First-principles data

* Lu2O5Ti (C2/c): GGA-PBEsol VRH shear modulus G 63.13 GPa, Young's modulus (Voigt–Reuss–Hill average) 167.6 GPa, Hill-averaged Poisson ratio 0.327, longitudinal acoustic velocity (polycrystalline average) 5.546 km s⁻¹, S-wave velocity of the polycrystalline material 2.811 km s⁻¹
* ordered CuSn0.5Si0.5As2 (I-42m): PET-OMAD-S (machine-learned potential) VRH shear modulus G 19.77 GPa, Young's modulus (Voigt–Reuss–Hill average) 54.42 GPa, elastic modulus C11 86.11 GPa, elastic modulus C12 61.91 GPa, elastic modulus C13 66.80 GPa, elastic modulus C33 98.04 GPa
* HSbSr (R3m): PBEsol+D3 VRH shear modulus G 17.87 GPa, Young's modulus (Voigt–Reuss–Hill average) 45.40 GPa, elastic modulus C11 58.88 GPa, elastic modulus C12 20.07 GPa, elastic modulus C13 23.19 GPa, elastic modulus C33 46.84 GPa
* GaAl2BAs4 (R3m): PET-OMat-S (machine-learned potential) VRH shear modulus G 42.74 GPa, Young's modulus (Voigt–Reuss–Hill average) 106.9 GPa, elastic modulus C11 128.1 GPa, elastic modulus C12 43.17 GPa, elastic modulus C13 35.92 GPa, elastic modulus C33 159.8 GPa
* AsAuO4 (I-4): PET-MAD-S 1.6 (machine-learned potential) VRH shear modulus G 37.58 GPa, Young's modulus (Voigt–Reuss–Hill average) 92.75 GPa, elastic modulus C11 196.6 GPa, elastic modulus C12 -35.04 GPa, elastic modulus C13 42.37 GPa, elastic modulus C33 60.69 GPa
* Mo2RuV3 (P4/mmm): PET-OMAD-S (machine-learned potential) VRH shear modulus G 78.15 GPa, Young's modulus (Voigt–Reuss–Hill average) 210.6 GPa, elastic modulus C11 375.4 GPa, elastic modulus C12 163.6 GPa, elastic modulus C13 148.7 GPa, elastic modulus C33 394.8 GPa
* ordered ZrSi0.75Ge0.25 (Pm): PET-MAD-S 1.6 (machine-learned potential) VRH shear modulus G 82.87 GPa, Young's modulus (Voigt–Reuss–Hill average) 203.5 GPa, max. Γ phonon freq. (computed cell) 379.9 cm^-1, excess enthalpy over a mechanical mixture of Pnma ZrSi and Pnma ZrGe 6.658 meV per atom, Hill-averaged Poisson ratio 0.228, longitudinal acoustic velocity (polycrystalline average) 6.246 km s⁻¹
* Al3Pd2Y (P6/mmm): PET-OMAD-S (machine-learned potential) VRH shear modulus G 64.24 GPa, Young's modulus (Voigt–Reuss–Hill average) 161.6 GPa, elastic modulus C11 181.4 GPa, elastic modulus C12 61.96 GPa, elastic modulus C13 72.01 GPa, elastic modulus C33 237.0 GPa
* ordered W0.5Mo0.5Si0.25Ge1.75 (I4mm): PET-OMat-S (machine-learned potential) VRH shear modulus G 128.4 GPa, Young's modulus (Voigt–Reuss–Hill average) 304.5 GPa, max. Γ phonon freq. (computed cell) 327.8 cm^-1, excess enthalpy over a mechanical mixture of P4/mmm WMoGe4 and P4/mmm WMoSi4 15.51 meV per atom, Hill-averaged Poisson ratio 0.186, longitudinal acoustic velocity (polycrystalline average) 5.771 km s⁻¹
* CaO6Ta2 (P4/mmm): PET-OMat-S (machine-learned potential) VRH shear modulus G 92.45 GPa, Young's modulus (Voigt–Reuss–Hill average) 240.2 GPa, elastic modulus C11 416.4 GPa, elastic modulus C12 60.26 GPa, elastic modulus C13 104.1 GPa, elastic modulus C33 425.4 GPa
* Hg3ZnSe2Te2 (Amm2): GGA-PBEsol VRH shear modulus G 15.39 GPa, Young's modulus (Voigt–Reuss–Hill average) 41.71 GPa, Hill-averaged Poisson ratio 0.355, longitudinal acoustic velocity (polycrystalline average) 3.020 km s⁻¹, S-wave velocity of the polycrystalline material 1.432 km s⁻¹, Θ_D (elastic) 154.6 K
* BaCu2Pt3 (P6/mmm): PET-OMat-S (machine-learned potential) VRH shear modulus G 51.07 GPa, Young's modulus (Voigt–Reuss–Hill average) 133.9 GPa, elastic modulus C11 180.9 GPa, elastic modulus C12 83.15 GPa, elastic modulus C13 84.08 GPa, elastic modulus C33 202.3 GPa
* CuGa3Sb2Te2 (P-4m2): GGA-PBEsol VRH shear modulus G 27.48 GPa, Young's modulus (Voigt–Reuss–Hill average) 70.33 GPa, elastic modulus C11 93.79 GPa, elastic modulus C12 24.49 GPa, elastic modulus C13 41.09 GPa, elastic modulus C33 77.18 GPa
* HfO8SiSn2 (Imm2): PET-MAD-S 1.6 (machine-learned potential) VRH shear modulus G 109.7 GPa, Young's modulus (Voigt–Reuss–Hill average) 282.7 GPa, Hill-averaged Poisson ratio 0.289, longitudinal acoustic velocity (polycrystalline average) 7.189 km s⁻¹, S-wave velocity of the polycrystalline material 3.917 km s⁻¹, Θ_D (elastic) 583.6 K
* Se3Sr2 (I41md): GGA-PBEsol VRH shear modulus G 17.52 GPa, Young's modulus (Voigt–Reuss–Hill average) 45.78 GPa, elastic modulus C11 75.09 GPa, elastic modulus C12 6.40 GPa, elastic modulus C13 29.50 GPa
* O6Ta3Zr (R-3): SevenNet-0 (machine-learned potential) VRH shear modulus G 40.40 GPa, Young's modulus (Voigt–Reuss–Hill average) 108.3 GPa, elastic modulus C11 171.0 GPa, elastic modulus C12 99.11 GPa, elastic modulus C13 80.25 GPa, elastic modulus C33 158.2 GPa
* BaVF6 (R-3m): SevenNet-0 (machine-learned potential) VRH shear modulus G 11.06 GPa, Young's modulus (Voigt–Reuss–Hill average) 30.92 GPa, elastic modulus C11 66.72 GPa, elastic modulus C12 48.73 GPa, elastic modulus C13 31.48 GPa, elastic modulus C33 96.66 GPa
* Al2RhTi (P4/mmm): PET-OMAD-S (machine-learned potential) VRH shear modulus G 80.58 GPa, Young's modulus (Voigt–Reuss–Hill average) 202.0 GPa, elastic modulus C11 241.2 GPa, elastic modulus C12 81.20 GPa, elastic modulus C13 101.3 GPa, elastic modulus C33 184.8 GPa
* NaS2SeTl (Cc): PET-MAD-S 1.6 (machine-learned potential) VRH shear modulus G 9.43 GPa, Young's modulus (Voigt–Reuss–Hill average) 24.26 GPa, max. Γ phonon freq. (computed cell) 456.2 cm^-1, Hill-averaged Poisson ratio 0.286, longitudinal acoustic velocity (polycrystalline average) 2.652 km s⁻¹, S-wave velocity of the polycrystalline material 1.451 km s⁻¹
* AuNb3 (P4/mmm): PET-OMAD-S (machine-learned potential) VRH shear modulus G 44.95 GPa, Young's modulus (Voigt–Reuss–Hill average) 123.9 GPa, elastic modulus C11 218.3 GPa, elastic modulus C12 160.5 GPa, elastic modulus C13 132.4 GPa, elastic modulus C33 235.1 GPa
* ordered Cs0.75K0.25I (Cmmm): PET-MAD-S 1.6 (machine-learned potential) VRH shear modulus G 5.17 GPa, Young's modulus (Voigt–Reuss–Hill average) 13.05 GPa, max. Γ phonon freq. (computed cell) 91.94 cm^-1, Hill-averaged Poisson ratio 0.261, longitudinal acoustic velocity (polycrystalline average) 2.117 km s⁻¹, S-wave velocity of the polycrystalline material 1.203 km s⁻¹
* MgZn3S2Te2 (R3m): PET-OMAD-S (machine-learned potential) VRH shear modulus G 19.74 GPa, Young's modulus (Voigt–Reuss–Hill average) 52.67 GPa, elastic modulus C11 85.00 GPa, elastic modulus C12 35.87 GPa, elastic modulus C13 32.11 GPa, elastic modulus C33 107.2 GPa
* InGaMo2O8 (P-3m1): GGA-PBEsol VRH shear modulus G 21.97 GPa, Young's modulus (Voigt–Reuss–Hill average) 56.40 GPa, elastic modulus C11 115.4 GPa, elastic modulus C12 57.09 GPa, elastic modulus C13 21.36 GPa
* ordered Na2Se0.25S0.75 (Pm-3m): PET-OMat-S (machine-learned potential) VRH shear modulus G 14.24 GPa, Young's modulus (Voigt–Reuss–Hill average) 35.29 GPa, max. Γ phonon freq. (computed cell) 228.2 cm^-1, excess enthalpy over a mechanical mixture of Fm-3m Na2Se and Fm-3m Na2S 3.262 meV per atom, Hill-averaged Poisson ratio 0.239, longitudinal acoustic velocity (polycrystalline average) 4.514 km s⁻¹